Calculated properties

formula	space group	case	method	remark	result
monoclinic C3H9AlCl3P	P2_1/m	-	r2SCAN+rVV10	-	mean on-site force constant Φii of Al 264 N/m; mean on-site force constant Φii of C 755 N/m; mean on-site force constant Φii of P 520 N/m; mean on-site force constant Φii of H 221 N/m; mean on-site force constant Φii of Cl 88 N/m
LaScGeO5	C2/c	-	DFT (r2SCAN)	-	calculated band gap Eg 4.56 eV
orthorhombic HgCd2S3	Cmc2_1	n-type conduction	HSE06+SOC	-	absolute Seebeck coefficient S(T = 900 K) at doping level N = 1e+18 cm⁻³ -395 μV/K; absolute Seebeck coefficient S(T = 900 K) at doping level N = 1e+19 cm⁻³ -207 μV/K; absolute Seebeck coefficient S(T = 900 K) at doping level N = 1e+20 cm⁻³ -73 μV/K
orthorhombic YWN3	Ama2	-	DFT (r2SCAN)	signs depend on the cell's orientation	r23^ion -1.72 pm/V; r42^ion 0.51 pm/V; r33^ion 0.58 pm/V; r51^ion 0.16 pm/V; r13^ion 0.51 pm/V
monoclinic InAs3O9	Cc	-	DFT (r2SCAN)	-	refractive index for light polarized at θ = 18° from z and φ = 0° from x 1.719; refractive index nb (E ∥ b) 1.743; refractive index for light polarized at θ = 72° from z and φ = 180° from x 1.748
orthorhombic dibarium ferrite	Imma	-	r2SCAN+U and HSE06	-	highest longitudinal-optic (LO) polar mode frequency 810 cm⁻¹
hexagonal La3CuSnSe7	P6_3	-	r2SCAN and r2SCAN+rVV10	signs depend on the cell's orientation	r51 -1.19 pm/V; r13 -0.43 pm/V; r41 0.14 pm/V; r33 -0.07 pm/V
clinopyroxene CaFeGe2O6	-	-	r2SCAN+U	has imaginary modes	phonon ω_min (imaginary modes negative) -190 cm⁻¹; maximum phonon frequency 886 cm⁻¹; maximum longitudinal phonon frequency at the Gamma point 864 cm⁻¹
monoclinic SrY2F8	C2/m	-	DFT (r2SCAN)	-	shortest Y–F distance 2.24 Å; shortest Sr–F distance 2.53 Å
Sc2VO4(AsO4)	I-4m2	-	DFT (r2SCAN)	signs depend on the cell's orientation	r13^ion -2.15 pm/V; r51^ion 0.57 pm/V
tetragonal Sr2CoN2	I4/mmm	-	DFT (r2SCAN)	-	maximum phonon frequency 797 cm⁻¹; maximum longitudinal phonon frequency at the Gamma point 797 cm⁻¹; average phonon wavenumber 254 cm⁻¹; Debye temperature θD from the average phonon frequency 487 K; widest phononic band gap 340 cm⁻¹; ZPVE 47.2 meV per atom
monoclinic Mg2TiTa2N6	C2/m	n-type conduction	HSE06+SOC	-	(S²σ/τ)_max at T = 300 K subject to abs(S) ≥ 100 μV/K 9.1 ×10¹⁰ W/(m K² s)